Simulation summary

β-silicon nitride, Ge-for-Si substitution complexed with an O-for-N substitution by PBE0 (remark: the host may rearrange around Ge_Si–O_N(-3); some electrons of Ge_Si–O_N(-3) may be the host's own) -> (-1/-3) CTL above the VBM 6.03 eV
Pb(OH)I (space group Pnma), O vacancy by r2SCAN with HSE06 band edges -> (+2/0) CTL above the VBM 1.27 eV, (+2/0) CTL below the CBM 2.41 eV, (0/-2) CTL above the VBM 3.36 eV, (0/-2) CTL below the CBM 0.33 eV
tetragonal AgCd2AlTe4 (space group I-42m), N-for-Te substitution by DD-RSH-CAM -> acceptor ionization energy (0/-1) 0.06 eV, (0/-1) CTL below the CBM 2.17 eV
monoclinic Bi6HfO8(PO4)2 (space group C2), vacancy on the O sublattice, Wyckoff site 2b, x = 0, y = 0.76, z = 0.5 by DD-RSH-CAM (remark: further charges may be stable) -> (+2/0) CTL above the VBM 3.38 eV, (+2/0) CTL below the CBM 1.59 eV
orthorhombic Bi2Se2S (space group Pnma), vacancy on the S sublattice by r2SCAN+rVV10 with HSE06 band edges -> (+2/0) CTL above the VBM 1.18 eV, (+2/0) CTL below the CBM 0.36 eV, (0/-2) CTL above the VBM 1.23 eV, (0/-2) CTL below the CBM 0.31 eV
Bi4Cu4S9 (space group Pnma), O on S's site, site 4c at 0.03 0.25 0.88 by r2SCAN with HSE06 band edges -> (0/-2) CTL above the VBM 1.40 eV, (0/-2) CTL below the CBM 0.15 eV
hexagonal lanthana (space group P-3m1), Y-for-La substitution complexed with a Zr-for-La substitution by DFT-r2SCAN -> (+1/-1) CTL above the VBM 3.98 eV
4H-silicon carbide (space group P63mc), Mo-for-C substitution, Wyckoff site 2b, x = 1/3, y = 2/3, z = 0.44 by r2SCAN with HSE06 band edges (remark: further charges may be stable) -> (+3/+2) CTL above the VBM 0.57 eV, (+3/+2) CTL below the CBM 2.58 eV, (+2/+1) CTL above the VBM 1.30 eV, (+2/+1) CTL below the CBM 1.84 eV, (+1/0) CTL above the VBM 1.81 eV, donor ionization energy (+1/0) 1.33 eV